Simulation summary

Calculations on the reaction chd* → cyclo[CH2CHCHCHCHCH]* + H* on Mo(110) precovered with 1.7 C6H6 per nm² (1.75 nm² cell, chd: 1,3-cyclohexadiene) with r2SCAN+rVV10//rev-vdW-DF2 (remark: the same calculation in rev-vdW-DF2 missed its lab check on clean surfaces' barriers) yield a reaction barrier measured from the adsorbed reactant of 0.32 eV.
With r2SCAN+rVV10//rev-vdW-DF2, we obtain for the reaction HCOOH* → HCO* + OH* on Ir(111) precovered with 2.5 Me-amd per nm² (1.61 nm² cell, Me-amd: N,N'-dimethylacetamidinate) (remark: the same calculation in rev-vdW-DF2 missed its lab check on clean surfaces' barriers) a reaction barrier measured from the adsorbed reactant of 0.20 eV and an activation energy of the reverse reaction from the separately adsorbed products of 0.18 eV.
Calculations on CH3CHCH2(ads) → CH3CHCH(ads) + H(ads) on Al-terminated D023-ZrAl3(110) with optB88-vdW//rev-vdW-DF2 (remark: the same calculation in rev-vdW-DF2 missed its lab check) yield a reaction barrier measured from the adsorbed reactant of 1.29 eV and an apparent activation barrier, referenced to the gas-phase reactant of 0.29 eV.
With rev-vdW-DF2, we obtain for cyclo[CCHCHCHCH]* -> CHCHCHCCH* on Co/Si-terminated CoSi2(110) (remark: this method missed its lab check; the saddle is mainly another motion than the bond's breaking) a reaction barrier measured from the adsorbed reactant of 1.17 eV.
Calculations on the reaction Ni(EtCp)2* → Ni(EtCp)* + (EtCp)* on Ni/Si-terminated NiSi(111) precovered with 3.9 CH3 per nm² (1.54 nm² cell) with r2SCAN+rVV10//rev-vdW-DF2 (remark: the same calculation in rev-vdW-DF2 missed its lab check on clean surfaces' barriers; a lower path may have been missed; DFT didn't follow the whole path) yield a reaction barrier measured from the adsorbed reactant of 1.00 eV.
With rev-vdW-DF2, we obtain for HCHO* dissociation to CH2* + O* on F/Rh(111) with 11.9 F atoms/nm² (1.01 nm² cell) (remark: this method missed its lab check on clean surfaces' barriers; the barrier may be too high, as the path starts above the reactants' lowest state; the layer rearranges into a higher form than its reference, and a lower one may exist) a reaction barrier measured from the adsorbed reactant of 3.08 eV, an activation energy of the reverse reaction from the separately adsorbed products of 2.04 eV, an apparent activation barrier, referenced to the gas-phase reactant of 1.86 eV and a change in transition-state energy from the clean surface, with both energies relative to the gas of 1.89 eV.
Calculations on the reaction Si2Cl6* → 2 SiCl3* on Si-terminated tetragonal MoSi2(112) precovered with 1.8 C6H6 per nm² (1.65 nm² cell) with RPBE//rev-vdW-DF2 (remark: only an estimate, as no saddle converged; further bonds break past the saddle; the reactant is unbound in this method, so this means little) yield a reaction barrier measured from the adsorbed reactant of 2.15 eV.
With RPBE//rev-vdW-DF2, we obtain for the surface reaction SiH3Cl* → SiH2Cl* + H* over CoSi(100) (Co/Si termination) at an iPr-dad coverage of 0.6 per nm² (1.56 nm² cell, iPr-dad: 1,4-diisopropyl-1,4-diazabutadiene) (remark: it may split as it lands) a reaction barrier measured from the adsorbed reactant of 0.34 eV.
Calculations on SiH3N(CH3)2* scission to SiH2N(CH3)2* + H* over Ni-terminated δ-phase Ni2Si (100) (lattice axes b < a < c) carrying 2.9 preadsorbed CH2CHCH2 per nm² (1.05 nm² cell) with rev-vdW-DF2 (remark: this method missed its lab check on clean surfaces' barriers; the layer rearranges into a higher form than its reference, and a lower one may exist; it may split as it lands; the top lies below the separated reactants or products) yield a reaction barrier measured from the adsorbed reactant of -0.07 eV.
Calculations on the conversion of Ta(CH3O)5(NH3)* to Ta(CH3OH)(CH3O)4(NH2)* on N-terminated ε-TaN(10-11) with optB88-vdW//rev-vdW-DF2 (remark: the same calculation in rev-vdW-DF2 missed its lab check; the barrier may be too low, as DFT didn't follow the whole path; a much lower path may exist) yield a reaction barrier measured from the adsorbed reactant of 1.95 eV.
Calculations on I abstraction from adsorbed SiI2OC(CH3)(CHC(CH3)(O)) to give adsorbed SiIOC(CH3)(CHC(CH3)(O)) and adsorbed I on the Sc/Si-terminated ScSi(010) surface (axes c < a < b) with rev-vdW-DF2 (remark: this method missed its lab check; further bonds break past the saddle) yield a reaction barrier measured from the adsorbed reactant of 0.14 eV.
With optB88-vdW//rev-vdW-DF2, we obtain for cleavage of Ti(CH3)Cl3* into Ti(CH3)Cl2* + Cl* on an Al3Ti(110) slab terminated by Al and pre-covered by 3.6 CH3CH(CH2)CH3 per nm² (1.4 nm² cell) (remark: the same calculation in rev-vdW-DF2 missed its lab check on clean surfaces' barriers; the barrier may be too high, as the path starts above the reactants' lowest state; DFT didn't follow the whole path) a reaction barrier measured from the adsorbed reactant of 1.08 eV and an apparent activation barrier, referenced to the gas-phase reactant of 0.30 eV.
With RPBE//rev-vdW-DF2, we obtain for the reaction Al(CH3CH(CH2)CH3)2(iPr-amd)* → Al(CH3CH(CH2)CH3)(iPr-amd)* + CH3CH(CH2)CH3* on Al-terminated Ni2Al3(10-11) (iPr-amd: N,N'-diisopropylacetamidinate) (remark: the reactant is unbound in this method, so this means little) a reaction barrier measured from the adsorbed reactant of 0.73 eV.
With RPBE//rev-vdW-DF2, we obtain for SiHCl3(ads) → SiCl3(ads) + H(ads) on the Cu(111) surface (remark: the reactant is unbound in this method, so this means little) a reaction barrier measured from the adsorbed reactant of 0.51 eV.
Calculations on the reaction Si2H6* → 2 SiH3* on Si-terminated IrSi(011) (axes b < a < c) precovered with 5.1 F per nm² (1.57 nm² cell) with RPBE//rev-vdW-DF2 (remark: an adsorbed state may be short-lived; it may split as it lands; only an estimate, as no saddle converged; further bonds break past the saddle; the reactant is unbound in this method, so this means little) yield a reaction barrier measured from the adsorbed reactant of 0.50 eV.
Calculations on the reaction Ru(dmbd)(CO)3* → Ru(dmbd)(CO)2* + CO* on Al-terminated RuAl(100) precovered with 4.3 C2H5 per nm² (1.61 nm² cell, dmbd: 2,3-dimethylbutadiene) with RPBE//rev-vdW-DF2 (remark: the saddle has no imaginary mode on a rigid slab; the reactant is unbound in this method, so this means little) yield a reaction barrier measured from the adsorbed reactant of 3.13 eV.
With r2SCAN+rVV10//rev-vdW-DF2, we obtain for the reaction SiH2I2* → SiHI2* + H* on Si-terminated Mo3Si(110) precovered with 8.9 Si per nm² (1.35 nm² cell) (remark: the same calculation in rev-vdW-DF2 missed its lab check on clean surfaces' barriers; DFT didn't follow the whole path) a reaction barrier measured from the adsorbed reactant of 0.19 eV and an apparent activation barrier, referenced to the gas-phase reactant of -0.45 eV.
With r2SCAN+rVV10//rev-vdW-DF2, we obtain for the reaction cod* → cyclo[CH2CH2CHCHCH2CHCHCH]* + H* on Al/Cu-terminated θ-CuAl2(101) (cod: 1,5-cyclooctadiene) (remark: the same calculation in rev-vdW-DF2 missed its lab check) a reaction barrier measured from the adsorbed reactant of 0.79 eV and an apparent activation barrier, referenced to the gas-phase reactant of 0.09 eV.
With r2SCAN+rVV10//rev-vdW-DF2, we obtain for the AlI3* → AlI2* + I* step on a NiAl(110) slab with Al/Ni termination and 2.4 acac per nm² already adsorbed (1.64 nm² cell, acac: acetylacetonate) (remark: the same calculation in rev-vdW-DF2 missed its lab check on clean surfaces' barriers; it may split as it lands; the saddle has no imaginary mode on a rigid slab; DFT didn't follow the whole path) a reaction barrier measured from the adsorbed reactant of 0.02 eV.
With RPBE//rev-vdW-DF2, we obtain for the reaction AlH2(N(CH3)3)* → AlH2* + N(CH3)3* on Al/Cu-terminated η2-CuAl(001) (axes b < c < a) a reaction barrier measured from the adsorbed reactant of 0.70 eV.
With r2SCAN+rVV10//rev-vdW-DF2, we obtain for Mo(NH)I3* → Mo(HI)NI2* on the Mo/N-terminated β-Mo2N(001) surface (remark: the same calculation in rev-vdW-DF2 missed its lab check; the program warned about an electronic state; only an estimate, as no saddle converged) a reaction barrier measured from the adsorbed reactant of 2.77 eV.
With rev-vdW-DF2, we obtain for the reaction HCOOH* → HCO* + OH* on Ru(10-15) precovered with 1.2 dmpd per nm² (1.69 nm² cell, dmpd: 2,4-dimethylpentadienyl) (remark: this method missed its lab check on clean surfaces' barriers) a reaction barrier measured from the adsorbed reactant of 0.45 eV and an activation energy of the reverse reaction from the separately adsorbed products of 1.51 eV.
Calculations on the loss of one H atom from adsorbed HfH(NH2) to the Hf/N-terminated HfN(100) surface, leaving Hf(NH2)* and H* with rev-vdW-DF2 (remark: this method missed its lab check) yield a reaction barrier measured from the adsorbed reactant of 1.29 eV.
Calculations on CHCCHCC* → CCCHCC* + H* on O-precovered Al/Co-terminated CoAl(110) (4.4 O/nm²) (0.91 nm² cell) with r2SCAN+rVV10//rev-vdW-DF2 (remark: the same calculation in rev-vdW-DF2 missed its lab check on clean surfaces' barriers; the energy of spin polarization is rev-vdW-DF2's; the layer rearranges into a lower form than its reference; counts from the reactant's rearranged layer; the slab's lower magnetic state isn't used) yield a reaction barrier measured from the adsorbed reactant of 0.62 eV.
With r2SCAN+rVV10//rev-vdW-DF2, we obtain for CH3CHCHC(ads) → CH2CHCHC(ads) + H(ads) on the Co(0001) surface (remark: the same calculation in rev-vdW-DF2 missed its lab check; its magnetic state may differ from rev-vdW-DF2's) a reaction barrier measured from the adsorbed reactant of 0.44 eV.
With RPBE//rev-vdW-DF2, we obtain for the elementary step TaF5* → TaF4* + F* on the Si-terminated (10-12) surface of TaSi2 at a preadsorbed Si coverage of 15.7 nm⁻² (1.53 nm² cell) (remark: the surface itself rearranges; the layer rearranges into a lower form than its reference; an adsorbed state may be short-lived; the layer has a lower arrangement that the search missed; the layer is metastable) a reaction barrier measured from the adsorbed reactant of 0.19 eV.